First-principles data

Crystal & System & Theory & Remark & Result \\
\hline
solid Mo(dmamp)2(NtBu)2 & molecular solid in P$\bar{1}$, primitive cell of 2 formula units, assumed to pack like the corresponding tungsten compound & rev-vdW-DF2 & this method missed its lab check on differences between like compounds; probably too high, as the crystal has no thermal expansion or disorder & solid-to-vapor entropy change at 1 bar and 298 K 253 J/(mol K) \\
amorphous indium zinc oxide with an atomic In:Zn ratio of 1:3 & Zn atom (bonded to 4 O; 3.97 Å from the defect) at interstitial H (charge -1; as H on metal; nearest metals Zn at 1.7 Å, In at 1.9 Å, Zn at 2.2 Å, In at 2.5 Å and Zn at 2.9 Å) & LAK on r2SCAN geometries & such values missed their lab check; a learned potential made the glass; usually not the lowest form at this charge & ⁶⁷Zn quadrupolar coupling constant C_Q 26.5 MHz \\
Rh(211) precovered with 5.6 CH$_3$/nm² and bearing adsorbed Rh(C$_2$H$_4$)$_2$(acac) & 1.78 nm² cell, acac: acetylacetonate & optB88-vdW//rev-vdW-DF2 & the same calculation in rev-vdW-DF2 missed its lab check on clean surfaces & adsorption energy E$_{ads}$ (negative = bound) -1.06 eV \\
aqueous reaction Si(OH)$_3$-NH$_2$ + F⁻ (Si–N cleavage, SiN_x cluster model) & explicit solvation by 6 further H2O, 1 mol dm⁻³ etchant, by an associative mechanism & r2SCAN-D4/SMD//B3LYP-D4 & this method missed its lab check; ωB97M-V's Si-N barriers are far below those from measured etch rates & free energy of activation ΔG$_{act}$ (25 °C, max. rise from reactants or any prior minimum) 28.7 kJ/mol; log10 of the per-bond transition state theory rate in s⁻¹ at 25 °C in 1 M etchant 7.8 \\